Simulation summary

BiSbTe3 (space group R3m) by r²SCAN+SOC (remark: The undoped crystal's own electrons and holes change the coefficient by 10 μV/K or more up to 10¹⁹ per cm³ at 300 K, up to 10²⁰ at 600 K and up to 10²⁰ at 900 K, and the second set's often at heavier doping and lower temperature too. Those values hang on the gap, and on giving electrons and holes the same relaxation time. r2SCAN usually makes a gap too narrow. HSE06 gives these bands a gap of 0.07 eV) => thermopower S (undoped, T = 300 K) 19 μV K⁻¹, thermopower S (undoped, T = 600 K) 25 μV K⁻¹, thermopower S (undoped, T = 900 K) 19 μV K⁻¹
BaAgAuSiTe4 (space group C2) by r²SCAN+SOC (remark: The undoped crystal's own electrons and holes change the coefficient by 10 μV/K or more up to 10¹⁸ per cm³ at 300 K, up to 10¹⁹ at 600 K and up to 10¹⁹ at 900 K, and the second set's often at heavier doping and lower temperature too. Those values hang on the gap, and on giving electrons and holes the same relaxation time. r2SCAN usually makes a gap too narrow. HSE06 gives these bands a gap of 0.44 eV) => S (undoped, third-best conducting axis, 300 K) -78 μV K⁻¹, S (undoped, third-best conducting axis, 600 K) -61 μV K⁻¹, S (undoped, third-best conducting axis, 900 K) -49 μV K⁻¹
GeP7 (space group No. 14) by r²SCAN+SOC (remark: The undoped crystal's own electrons and holes change the coefficient by 10 μV/K or more up to 10¹⁹ per cm³ at 900 K, and the second set's often at heavier doping and lower temperature too. Those values hang on the gap, and on giving electrons and holes the same relaxation time. r2SCAN usually makes a gap too narrow. HSE06 gives these bands a gap of 1.12 eV) => Seebeck coefficient α (undoped, direction of maximum σ, T = 600 K) 309 μV K⁻¹, Seebeck coefficient α (undoped, direction of maximum σ, T = 900 K) 296 μV K⁻¹, undoped Seebeck coefficient along the second-best conducting direction at 600 K 15 μV K⁻¹, undoped Seebeck coefficient along the second-best conducting direction at 900 K -45 μV K⁻¹, S (undoped, third-best conducting axis, 600 K) -245 μV K⁻¹, S (undoped, third-best conducting axis, 900 K) -154 μV K⁻¹
ZrS2 (space group R-3m) by r²SCAN+SOC (remark: The undoped crystal's own electrons and holes change the coefficient by 10 μV/K or more up to 10¹⁸ per cm³ at 900 K, and the second set's often at heavier doping and lower temperature too. Those values hang on the gap, and on giving electrons and holes the same relaxation time. r2SCAN usually makes a gap too narrow. HSE06 gives these bands a gap of 1.58 eV) => thermopower S (undoped, T = 600 K) -258 μV K⁻¹, thermopower S (undoped, T = 900 K) -172 μV K⁻¹